Computed values

Calculations on Ti3IrAgIn3 (P-6) with PET-MAD-S 1.6 (machine-learned potential) yield an elastic constant C44 of 67.54 GPa, a Poisson's ratio (Hill average) of 0.306, a longitudinal speed of sound in a polycrystal of 4.574 km/s, a transverse speed of sound in a polycrystal of 2.418 km/s and an elastic Debye temperature of 304.9 K.
With PET-OMat-S (machine-learned potential), we obtain for GaTiSb (P4/nmm, No. 129) an elastic constant C44 of 40.87 GPa, a Poisson's ratio (Hill average) of 0.298, a longitudinal speed of sound in a polycrystal of 4.513 km/s, a transverse speed of sound in a polycrystal of 2.420 km/s and an elastic Debye temperature of 299.2 K.
With PET-OMat-S (machine-learned potential), we obtain for Hg2Cd2MgS5 (R3m, No. 160) an elastic constant C44 of 14.83 GPa, a Poisson's ratio (Hill average) of 0.352, a longitudinal speed of sound in a polycrystal of 3.792 km/s, a transverse speed of sound in a polycrystal of 1.814 km/s and an elastic Debye temperature of 205.4 K.
Calculations on Sn2In4TeS (I-4, No. 82) with DFT-PBEsol yield an elastic constant C44 of 20.95 GPa, a Poisson's ratio (Hill average) of 0.322, a longitudinal speed of sound in a polycrystal of 3.333 km/s, a transverse speed of sound in a polycrystal of 1.707 km/s and an elastic Debye temperature of 177.3 K.
Calculations on HgCd3S2Te2 (R3m, No. 160) with PET-OMAD-S (machine-learned potential) yield an elastic constant C44 of 9.97 GPa, a Poisson's ratio (Hill average) of 0.370, a longitudinal speed of sound in a polycrystal of 3.282 km/s, a transverse speed of sound in a polycrystal of 1.491 km/s and an elastic Debye temperature of 162.3 K.
With DFT-PBEsol, we obtain for ZnCd5S4Te2 (P3m1, No. 156) an elastic constant C44 of 12.92 GPa, a Poisson's ratio (Hill average) of 0.368, a longitudinal speed of sound in a polycrystal of 3.737 km/s, a transverse speed of sound in a polycrystal of 1.706 km/s and an elastic Debye temperature of 191.7 K.
With EAM (force field), we obtain for CuPtCo (P4/nmm, No. 129) an elastic constant C44 of 85.52 GPa, a Poisson's ratio (Hill average) of 0.365, a longitudinal speed of sound in a polycrystal of 4.114 km/s, a transverse speed of sound in a polycrystal of 1.899 km/s and an elastic Debye temperature of 276.4 K.
Calculations on NaCdP (P-6m2) with PET-OMat-S (machine-learned potential) yield an elastic constant C44 of 1.93 GPa and a Poisson's ratio (Hill average) of 0.357.
Calculations on InSrNaF6 (P312, No. 149) with DFT-PBEsol yield an elastic constant C44 of 33.65 GPa, a Poisson's ratio (Hill average) of 0.318, a longitudinal speed of sound in a polycrystal of 4.459 km/s, a transverse speed of sound in a polycrystal of 2.304 km/s and an elastic Debye temperature of 305.2 K.
Calculations on Sn2GaMgBa (I-4m2, No. 119) with SevenNet-0 (machine-learned potential) yield an elastic constant C44 of 1.71 GPa, a Poisson's ratio (Hill average) of 0.436, a longitudinal speed of sound in a polycrystal of 2.699 km/s, a transverse speed of sound in a polycrystal of 0.907 km/s and an elastic Debye temperature of 99.72 K.
With PET-OMat-S (machine-learned potential), we obtain for V2CPb (P63/mmc, No. 194) an elastic constant C44 of 49.94 GPa, a Poisson's ratio (Hill average) of 0.283, a longitudinal speed of sound in a polycrystal of 4.479 km/s, a transverse speed of sound in a polycrystal of 2.463 km/s and an elastic Debye temperature of 335.2 K.
Calculations on Cu2HfY3 (P4/mmm, No. 123) with PET-OMat-S (machine-learned potential) yield an elastic constant C44 of 41.70 GPa, a Poisson's ratio (Hill average) of 0.287, a longitudinal speed of sound in a polycrystal of 3.997 km/s, a transverse speed of sound in a polycrystal of 2.183 km/s and an elastic Debye temperature of 255.9 K.
With MACE-MPA-0 (machine-learned potential), we obtain for Sc4RhIn (P4/mmm) an elastic constant C44 of 40.23 GPa, a Poisson's ratio (Hill average) of 0.311, a longitudinal speed of sound in a polycrystal of 4.582 km/s, a transverse speed of sound in a polycrystal of 2.400 km/s and an elastic Debye temperature of 286.4 K.
With SevenNet-l3i5 (machine-learned potential), we obtain for Ti3Ir2In3 (P-62m) an elastic constant C44 of 29.09 GPa, a Poisson's ratio (Hill average) of 0.393, a longitudinal speed of sound in a polycrystal of 3.830 km/s, a transverse speed of sound in a polycrystal of 1.609 km/s and an elastic Debye temperature of 206.8 K.
Calculations on Ta2YSi2C (P4/mmm, No. 123) with SevenNet-l3i5 (machine-learned potential) yield an elastic constant C44 of 17.84 GPa, a Poisson's ratio (Hill average) of 0.363, a longitudinal speed of sound in a polycrystal of 4.666 km/s, a transverse speed of sound in a polycrystal of 2.161 km/s and an elastic Debye temperature of 282.0 K.
Calculations on Sn2GeSi5 (P3m1, No. 156) with DFT-HSE06 yield an elastic constant C44 of 41.11 GPa, a Poisson's ratio (Hill average) of 0.223, a Vickers hardness (empirical estimate) of 7.750 GPa, a longitudinal speed of sound in a polycrystal of 6.053 km/s, a transverse speed of sound in a polycrystal of 3.616 km/s and an elastic Debye temperature of 414.1 K.
Calculations on HgLiAgSiTe4 (I-4, No. 82) with SevenNet-l3i5 (machine-learned potential) yield an elastic constant C44 of 14.72 GPa, a Poisson's ratio (Hill average) of 0.328, a longitudinal speed of sound in a polycrystal of 2.854 km/s, a transverse speed of sound in a polycrystal of 1.445 km/s and an elastic Debye temperature of 152.1 K.
Calculations on Ga4PAs2Sb (I-4) with GFN1-xTB (tight binding) yield an elastic constant C44 of 36.20 GPa, a Poisson's ratio (Hill average) of 0.294, a Vickers hardness (empirical estimate) of 4.296 GPa, a longitudinal speed of sound in a polycrystal of 4.471 km/s, a transverse speed of sound in a polycrystal of 2.415 km/s and an elastic Debye temperature of 275.4 K.
Calculations on strontium disulfide (SrS2) (I4/mcm, No. 140) with PET-OMAD-S (machine-learned potential) yield an elastic constant C44 of 29.70 GPa, a Poisson's ratio (Hill average) of 0.258, a longitudinal speed of sound in a polycrystal of 4.989 km/s, a transverse speed of sound in a polycrystal of 2.850 km/s and an elastic Debye temperature of 331.4 K.
With PET-OMAD-S (machine-learned potential), we obtain for Al7NP6 (I-4m2, No. 119) an elastic constant C44 of 58.96 GPa, a Poisson's ratio (Hill average) of 0.287, a Vickers hardness (empirical estimate) of 6.863 GPa, a longitudinal speed of sound in a polycrystal of 7.838 km/s, a transverse speed of sound in a polycrystal of 4.283 km/s and an elastic Debye temperature of 536.6 K.
With MACE-MPA-0 (machine-learned potential), we obtain for Be2GeSiP4 (I-4, No. 82) an elastic constant C44 of 71.08 GPa, a Poisson's ratio (Hill average) of 0.252, a longitudinal speed of sound in a polycrystal of 7.398 km/s, a transverse speed of sound in a polycrystal of 4.262 km/s and an elastic Debye temperature of 546.1 K.
Calculations on half-Heusler SnIrTa with DFT (LDA) yield an elastic constant C44 of 88.26 GPa, a Poisson's ratio (Hill average) of 0.327, a longitudinal speed of sound in a polycrystal of 4.735 km/s, a transverse speed of sound in a polycrystal of 2.400 km/s and an elastic Debye temperature of 298.8 K.
With DFT (LDA), we obtain for Cu2LiGe (Fm-3m, No. 225) an elastic constant C44 of 98.28 GPa and a Poisson's ratio (Hill average) of 0.320.
Calculations on Ga2AgAu2Sc (P-3m1, No. 164) with MACE-MPA-0 (machine-learned potential) yield an elastic constant C44 of 17.25 GPa, a Poisson's ratio (Hill average) of 0.369, a longitudinal speed of sound in a polycrystal of 3.380 km/s, a transverse speed of sound in a polycrystal of 1.540 km/s and an elastic Debye temperature of 196.9 K.
With DFT-HSE06, we obtain for AuAgK2Te2 (P-6m2, No. 187) an elastic constant C44 of 9.98 GPa, a Poisson's ratio (Hill average) of 0.264, a longitudinal speed of sound in a polycrystal of 2.944 km/s, a transverse speed of sound in a polycrystal of 1.666 km/s and an elastic Debye temperature of 173.3 K.
Calculations on Zn2Y3Si (P4/mmm, No. 123) with SevenNet-0 (machine-learned potential) yield an elastic constant C44 of 25.98 GPa, a Poisson's ratio (Hill average) of 0.365, a longitudinal speed of sound in a polycrystal of 4.314 km/s, a transverse speed of sound in a polycrystal of 1.991 km/s and an elastic Debye temperature of 236.6 K.
With SevenNet-0 (machine-learned potential), we obtain for MoZr2B6 (P6/mmm, No. 191) an elastic constant C44 of 94.91 GPa, a Poisson's ratio (Hill average) of 0.328, a longitudinal speed of sound in a polycrystal of 7.690 km/s, a transverse speed of sound in a polycrystal of 3.891 km/s and an elastic Debye temperature of 606.6 K.
With DFT-PBEsol, we obtain for YPdAs (F-43m) an elastic constant C44 of 46.46 GPa, a Poisson's ratio (Hill average) of 0.332, a longitudinal speed of sound in a polycrystal of 4.712 km/s, a transverse speed of sound in a polycrystal of 2.362 km/s and an elastic Debye temperature of 286.9 K.
Calculations on In2Ni (Fm-3m, No. 225) with DFT (LDA) yield an elastic constant C44 of 38.67 GPa, a Poisson's ratio (Hill average) of 0.321, a longitudinal speed of sound in a polycrystal of 4.306 km/s, a transverse speed of sound in a polycrystal of 2.212 km/s and an elastic Debye temperature of 278.5 K.
With EAM (force field), we obtain for Ni4Pd3Cu (R-3m, No. 166) an elastic constant C44 of 42.17 GPa, a highest zone-centre vibration of the computed cell of 275.2 cm⁻¹, an energy of mixing from PdNi and CuNi in the R-3m structure of 3.726 meV/atom, a Poisson's ratio (Hill average) of 0.347, a longitudinal speed of sound in a polycrystal of 4.506 km/s and a transverse speed of sound in a polycrystal of 2.181 km/s.
With DFT-PBEsol, we obtain for L21 GaNi2V an elastic constant C44 of 118.6 GPa and a Poisson's ratio (Hill average) of 0.406.
With MACE-MPA-0 (machine-learned potential), we obtain for PbCdSnS3 (P3m1) an elastic constant C44 of 26.40 GPa, a Poisson's ratio (Hill average) of 0.346, a longitudinal speed of sound in a polycrystal of 3.665 km/s, a transverse speed of sound in a polycrystal of 1.778 km/s and an elastic Debye temperature of 205.7 K.